First-principles data

Ba$_3$BeN$_2$S [P4/mmm, #123] | DFT-HSE06 | V/N 24.2 A^3/atom
Au$_2$GaSnSr [Imm2, #44] | PET-MAD-S 1.6 (machine-learned potential) | V/N 23.1 A^3/atom
TiV$_4$W [F$\bar{4}$3m, #216], +1% biaxial strain in the (001) plane | SevenNet-l3i5 (machine-learned potential) | V/N 14.8 A^3/atom
GaV$_5$ [Cmmm, #65] | SOGGA | V/N 13.1 A^3/atom